DFT results

When La2YFe3Si6 (C2/m) (+1.12% shear strain between [100] and [010]) is calculated with DFT (PBEsol), the lowest optical phonon at the zone centre (negative if imaginary) is 104.6 cm⁻¹.
We ran rVV10 on Ge2Sn3S7Se3 (P3m1) and found that its shear modulus (Hill average) is 17.78 GPa, its Young's modulus (Hill average) is 45.99 GPa, its elastic constant C11 is 106.0 GPa, its elastic constant C12 is 34.64 GPa, its elastic constant C13 is 20.33 GPa and its elastic constant C33 is 32.81 GPa.
When HfSnGe2O8 (P2/m) is calculated with HSE06 hybrid DFT, the theoretical band gap is 3.3 eV.
We ran DFT (PBEsol) on Na3ZnF6 (R3) (on the lattice of Na3HgF6) (remark: without LO-TO splitting) and found that its highest zone-center phonon frequency is 397 cm⁻¹.
We ran PET-MAD-S 1.6 (machine-learned potential) on In4N2PAs (Pmm2) and found that its volume is 21 Å³ per atom.
When NbFeNiGa (I-4m2) is calculated with DFT-LDA, the net magnetic moment is 0.2 μB per atom.
We ran DFT-LDA on wurtzite CdTe (P63mc) (+1% uniaxial strain along [0001]) and found that its lowest optical phonon at the zone centre (negative if imaginary) is 27.62 cm⁻¹.
When V4ZnAlC2 (P-6m2) is calculated with PET-OMat-S (machine-learned potential), the formation energy is -0.5 eV per atom.
We ran r2SCAN meta-GGA on SiGe (P21) and found that its static dielectric constant is 22.
We ran DFT (PBEsol) on InAl3As4 (P-43m) (-0.8% uniaxial strain along [001]) and found that its energy relative to the unstrained cell is 0.311 meV/atom and its uniaxial stress, positive in tension is -0.505 GPa.
When Ba2Sc2Ag2SeS5 (Cm) is calculated with DFT (PBEsol), the mean electron effective mass is 0.50 electron masses.
When MoPt2Au (P4/mmm) is calculated with EAM (force field), the volume is 16 Å³ per atom.